{"formula": "La2 Sb2 Y1", "sg": "P4/mbm, no. 127", "case": "(101) surface plane, thickness t = 7.7 Å", "xc": "r2SCAN", "electron affinity (EA) [eV]": 3.18}
{"formula": "Cl2 Fr1 K1", "sg": "R3̄m, no. 166", "case": "(112̄0) surface plane, thickness t = 7.0 Å", "xc": "HSE12s+SOC", "electron affinity (EA) [eV]": 1.39}
{"formula": "Cd2 Mg1 Se5 Zn2", "sg": "R3m, no. 160", "case": "(112̄0) surface plane, thickness t = 6.2 Å", "xc": "optPBE-vdW", "electron affinity (EA) [eV]": 4.17}
{"formula": "Hf3 S9 Te1 Zr2", "sg": "Cm, no. 8", "case": "2D form, number of layers: 1", "xc": "r²SCAN+D3(BJ)", "electron affinity (EA) [eV]": 5.07}
{"formula": "C1 Ge2 Si5", "sg": "Cm, no. 8", "case": "(010) surface plane, thickness t = 5.5 Å", "xc": "PBEsol", "remark": "doubtful: the cells may differ in a second way, such as a distortion that only some of them made, so their differences needn't come from the stated change", "electron affinity (EA) [eV]": 4.68}
{"formula": "Heusler TaCo₂Al", "case": "(110) surface plane, thickness t = 4.2 Å", "xc": "HISS", "remark": "doubtful", "electron affinity (EA) [eV]": 4.75}
{"formula": "Br1 Cl2 Rb1 Sr1", "sg": "P4/mbm, no. 127", "case": "(101) surface plane, thickness t = 4.7 Å", "xc": "HSE06", "electron affinity (EA) [eV]": 2.39}
{"formula": "RbPtO6I", "sg": "P312", "case": "(11-20) surface, 10.4 Å film", "xc": "r2SCAN", "electron affinity (EA) [eV]": 5.21}
{"formula": "As1 Cs1 Cu1", "sg": "C2/m, no. 12", "case": "(010) surface plane, thickness t = 6.2 Å", "xc": "N12", "electron affinity (EA) [eV]": 2.63}
{"formula": "Cd4HgO5", "sg": "C2/m", "case": "(100) surface, 9.6 Å film", "xc": "HSE06", "remark": "doubtful", "electron affinity (EA) [eV]": 4.91}
{"formula": "B7 N4 P3", "sg": "Cm, no. 8", "case": "2D form, 2 layers thick", "xc": "r²SCAN+D3(BJ)", "remark": "doubtful", "electron affinity (EA) [eV]": 3.30}
{"formula": "aluminum trichloride", "case": "substitutional Pb impurity at the Al site (Pb(Al)) in a sheet, substitution level 1/8", "xc": "HSE06", "electron affinity (EA) [eV]": 6.50}
{"formula": "Ag1 In1 Se3 Zn1", "sg": "Cm, no. 8", "case": "(010) surface plane, thickness t = 4.1 Å", "xc": "PBEsol", "electron affinity (EA) [eV]": 4.02}
{"formula": "Br2 I1 Sc1", "sg": "C2/m, no. 12", "case": "2D form, 2 layers thick", "xc": "r²SCAN+D3(BJ)", "electron affinity (EA) [eV]": 4.15}
{"formula": "Y2ScAlO6", "sg": "P21/c", "case": "(010) surface, 5.5 Å film", "xc": "HSE06", "electron affinity (EA) [eV]": 2.13}
{"formula": "Br1 H1 S1 Sr1", "sg": "P6₃mc, no. 186", "case": "(112̄0) surface plane, thickness t = 7.0 Å", "xc": "r2SCAN", "electron affinity (EA) [eV]": 1.71}
{"formula": "ordered CdSe₀.₅Te₀.₅", "sg": "P4/nmm, no. 129", "case": "(100) surface plane, thickness t = 4.2 Å", "xc": "PBEsol", "electron affinity (EA) [eV]": 4.14}
{"formula": "Cl3 Li2 Tl1", "case": "slab cut parallel to the (010) plane, thickness: approx. 8 Å, indexing: ordered cell", "xc": "TASK", "electron affinity (EA) [eV]": 1.46}
{"formula": "CsAcSSe", "sg": "R3m", "case": "(11-20) surface, 4.5 Å film", "xc": "HSE06", "electron affinity (EA) [eV]": 1.94}
{"formula": "Br3 Fe1 Tl1", "sg": "Pnma, no. 62", "case": "(010) surface plane, thickness t = 5.7 Å", "xc": "HSE06", "electron affinity (EA) [eV]": 3.76}
{"formula": "YHSe2", "sg": "P21/m", "case": "sheet, 2 layers", "xc": "HSE06+D3", "electron affinity (EA) [eV]": 3.91}
{"formula": "B2 N1 P1", "sg": "Pmn2₁, no. 31", "case": "(100) surface plane, thickness t = 10.0 Å", "xc": "MS0", "electron affinity (EA) [eV]": 3.87}
{"formula": "Bi2 O2 Sr2 Te3", "sg": "C2/m, no. 12", "case": "(010) surface plane, thickness t = 8.5 Å", "xc": "WC", "electron affinity (EA) [eV]": 3.30}
{"formula": "Ba2SrS3", "sg": "Immm", "case": "(010) surface, 9.3 Å film", "xc": "vdW-DF3-opt2", "electron affinity (EA) [eV]": 2.36}
{"formula": "Cs2 F4 Hg1", "sg": "I4/mmm, no. 139", "case": "(001) surface plane, thickness t = 21.4 Å", "xc": "WC", "electron affinity (EA) [eV]": 2.42}
{"formula": "sodium zirconium chloride", "sg": "R3̄, no. 148", "case": "2D form, 2 layers thick", "xc": "rVV10", "electron affinity (EA) [eV]": 4.52}
{"formula": "Bi1 O4 Y1", "sg": "P2/c, no. 13", "case": "(001) surface plane, thickness t = 8.2 Å", "xc": "PBEsol", "electron affinity (EA) [eV]": 6.16}
{"formula": "Sc1 Se2", "case": "substitutional Ti impurity at the Sc site (Ti(Sc)) in a sheet, substitution level 1/12", "xc": "HISS", "electron affinity (EA) [eV]": 4.80}
{"formula": "Mo1 S2 Te2 W1", "sg": "P2/m, no. 10", "case": "2D form, 3 layers thick", "xc": "r²SCAN+D3(BJ)", "remark": "doubtful", "electron affinity (EA) [eV]": 3.40}
{"formula": "Br2 Cs1 In1", "sg": "C2/c, no. 15", "case": "(001) surface plane, thickness t = 10.0 Å", "xc": "HSE06", "electron affinity (EA) [eV]": 1.77}
{"formula": "Li2CdSiS4", "sg": "I-4", "case": "(100) surface, 8.4 Å film", "xc": "HSE06", "electron affinity (EA) [eV]": 2.63}
{"formula": "Br6 Hg1 Rb1 Sc1", "sg": "P312, no. 149", "case": "(112̄0) surface plane, thickness t = 7.1 Å", "xc": "HSE06", "electron affinity (EA) [eV]": 3.98}